Simulation summary

orthorhombic BaMgS2 (space group No. 59), (001)-oriented surface, 9.4 Å slab by HSE06 => calculated direct band gap 3.229 eV
scheelite-type F4SrZn, (001)-oriented surface, 11.6 Å slab by HSE06 => calculated direct band gap 7.226 eV
tetragonal ordered Ba2As0.5P0.5 (space group No. 123), (101)-oriented surface, 8.8 Å slab by HSE06 (remark: doubtful: the gap is so narrow that the bands may be crossed or inverted) => calculated direct band gap 0.382 eV
Li2RaGeSe4 (space group I-42m), (100) surface, 10.5 Å film by N12-SX => calculated direct band gap 2.722 eV
orthorhombic ordered Zr0.75Ti0.25O2 (space group No. 65), (100)-oriented surface, 10.1 Å slab by HSE06 => calculated direct band gap 4.003 eV
rhombohedral PbPo2Sn (space group No. 166) by HSE06 => calculated direct band gap 0.246 eV
hexagonal SSeSn (space group No. 186), two-dimensional structure, 2-layer stack by LAK => calculated direct band gap 1.651 eV
orthorhombic At (space group No. 64) by HSE06+D3 => calculated direct band gap 1.676 eV